CH3CH2I* dissociation to CH2CH2I* + H* on CO/Ru(0001) with 9.8 CO species/nm² (in-plane cell area 1.02 nm²) was studied in RPBE//rev-vdW-DF2 (remark: only an estimate, as no saddle converged; the clean surface's value is doubtful; further bonds break past the saddle), where its ETS(covered) − ETS(clean), both relative to the gas phase equals 2.35 eV. Within RPBE//rev-vdW-DF2, the elementary step Rh(MeNC(Me)NMe)(CO)2* → Rh(CH3NC(CH3)NCH2)(CO)2* + H* on an O-precovered (10.2 nm⁻²) Rh(111) slab (1.57 nm² cell, Me-amd: N,N'-dimethylacetamidinate) (remark: it binds differently on the clean surface) is found to have an ETS(covered) − ETS(clean), both relative to the gas phase of 1.69 eV.